binary-encounter-Bethe (BEB) theory on Hartree-Fock orbitals with an ωB97M-V threshold run on gaseous SbMe2(tBu), name: (tert-butyl)dimethylantimony (remark: not checked against measurements) finished: electron-impact total ionization cross section (TICS) at 70 eV = 21.3 Å², electron-impact total ionization cross section (TICS) at 100 eV = 20.4 Å², electron-impact total ionization cross section (TICS) at 200 eV = 15.7 Å², electron-impact total ionization cross section (TICS) at 500 eV = 9.04 Å², electron-impact total ionization cross section (TICS) at 1000 eV = 5.43 Å²
binary-encounter-Bethe (BEB) theory on G0W0 levels//ωB97X-D3(BJ) run on gaseous TeH(SH), name: hydrido(sulfanyl)tellurium (remark: not checked against measurements) finished: electron-impact total ionization cross section (TICS) at 70 eV = 10.2 Å², electron-impact total ionization cross section (TICS) at 100 eV = 9.32 Å², electron-impact total ionization cross section (TICS) at 200 eV = 6.73 Å², electron-impact total ionization cross section (TICS) at 500 eV = 3.67 Å², electron-impact total ionization cross section (TICS) at 1000 eV = 2.16 Å²
binary-encounter-Bethe (BEB) theory on G0W0 levels//ωB97X-D3(BJ) run on gaseous WOCl4(PMe3), name: tetrachlorooxo(trimethylphosphine)tungsten (remark: not checked against measurements) finished: electron-impact total ionization cross section (TICS) at 70 eV = 33.5 Å², electron-impact total ionization cross section (TICS) at 100 eV = 32.2 Å², electron-impact total ionization cross section (TICS) at 200 eV = 25.1 Å², electron-impact total ionization cross section (TICS) at 500 eV = 14.5 Å², electron-impact total ionization cross section (TICS) at 1000 eV = 8.72 Å²
binary-encounter-Bethe (BEB) theory on G0W0 levels//ωB97X-D3(BJ) run on gaseous BH2Ph, name: phenylborane (remark: not checked against measurements) finished: electron-impact total ionization cross section (TICS) at 70 eV = 16.6 Å², electron-impact total ionization cross section (TICS) at 100 eV = 16.0 Å², electron-impact total ionization cross section (TICS) at 200 eV = 12.5 Å², electron-impact total ionization cross section (TICS) at 500 eV = 7.25 Å², electron-impact total ionization cross section (TICS) at 1000 eV = 4.38 Å²
binary-encounter-Bethe (BEB) theory on G0W0 levels//ωB97X-D3(BJ) run on gaseous SiPh(OMe), name: methoxo(phenyl)silicon (remark: not checked against measurements) finished: electron-impact total ionization cross section (TICS) at 70 eV = 22.5 Å², electron-impact total ionization cross section (TICS) at 100 eV = 21.7 Å², electron-impact total ionization cross section (TICS) at 200 eV = 17.0 Å², electron-impact total ionization cross section (TICS) at 500 eV = 9.89 Å², electron-impact total ionization cross section (TICS) at 1000 eV = 5.97 Å²
binary-encounter-Bethe (BEB) theory on G0W0 levels//ωB97X-D3(BJ) run on gaseous IrMeCl, name: chloro(methyl)iridium (remark: not checked against measurements; a ground state's spin is unsure) finished: electron-impact total ionization cross section (TICS) at 70 eV = 14.1 Å², electron-impact total ionization cross section (TICS) at 100 eV = 13.5 Å², electron-impact total ionization cross section (TICS) at 200 eV = 10.6 Å², electron-impact total ionization cross section (TICS) at 500 eV = 6.17 Å², electron-impact total ionization cross section (TICS) at 1000 eV = 3.72 Å²
binary-encounter-Bethe (BEB) theory on G0W0 levels//ωB97X-D3(BJ) run on gaseous Sb(vinyl), name: vinylantimony (remark: not checked against measurements) finished: electron-impact total ionization cross section (TICS) at 70 eV = 10.4 Å², electron-impact total ionization cross section (TICS) at 100 eV = 9.62 Å², electron-impact total ionization cross section (TICS) at 200 eV = 7.14 Å², electron-impact total ionization cross section (TICS) at 500 eV = 3.98 Å², electron-impact total ionization cross section (TICS) at 1000 eV = 2.36 Å²
binary-encounter-Bethe (BEB) theory on G0W0 levels//ωB97X-D3(BJ) run on gaseous Se(vinyl)2, name: divinylselenium (remark: not checked against measurements) finished: electron-impact total ionization cross section (TICS) at 70 eV = 14.9 Å², electron-impact total ionization cross section (TICS) at 100 eV = 14.2 Å², electron-impact total ionization cross section (TICS) at 200 eV = 10.9 Å², electron-impact total ionization cross section (TICS) at 500 eV = 6.21 Å², electron-impact total ionization cross section (TICS) at 1000 eV = 3.72 Å²
binary-encounter-Bethe (BEB) theory on G0W0 levels//ωB97X-D3(BJ) run on gaseous pyrrolidine (remark: not checked against measurements) finished: electron-impact total ionization cross section (TICS) at 70 eV = 13.7 Å², electron-impact total ionization cross section (TICS) at 100 eV = 13.3 Å², electron-impact total ionization cross section (TICS) at 200 eV = 10.6 Å², electron-impact total ionization cross section (TICS) at 500 eV = 6.18 Å², electron-impact total ionization cross section (TICS) at 1000 eV = 3.74 Å²
binary-encounter-Bethe (BEB) theory on G0W0 levels//ωB97X-D3(BJ) run on gaseous CrO2I2, name: diiododioxochromium (remark: not checked against measurements) finished: electron-impact total ionization cross section (TICS) at 70 eV = 16.3 Å², electron-impact total ionization cross section (TICS) at 100 eV = 15.7 Å², electron-impact total ionization cross section (TICS) at 200 eV = 12.4 Å², electron-impact total ionization cross section (TICS) at 500 eV = 7.31 Å², electron-impact total ionization cross section (TICS) at 1000 eV = 4.45 Å²
binary-encounter-Bethe (BEB) theory on G0W0 levels//ωB97X-D3(BJ) run on gaseous NbFCl3, name: trichlorofluoroniobium (remark: not checked against measurements) finished: electron-impact total ionization cross section (TICS) at 70 eV = 15.4 Å², electron-impact total ionization cross section (TICS) at 100 eV = 15.1 Å², electron-impact total ionization cross section (TICS) at 200 eV = 12.0 Å², electron-impact total ionization cross section (TICS) at 500 eV = 7.09 Å², electron-impact total ionization cross section (TICS) at 1000 eV = 4.31 Å²
binary-encounter-Bethe (BEB) theory on G0W0 levels//ωB97X-D3(BJ) run on gaseous TaCl4(acac), name: (acetylacetonato)tetrachlorotantalum (remark: not checked against measurements) finished: electron-impact total ionization cross section (TICS) at 70 eV = 33.5 Å², electron-impact total ionization cross section (TICS) at 100 eV = 32.5 Å², electron-impact total ionization cross section (TICS) at 200 eV = 25.8 Å², electron-impact total ionization cross section (TICS) at 500 eV = 15.1 Å², electron-impact total ionization cross section (TICS) at 1000 eV = 9.14 Å²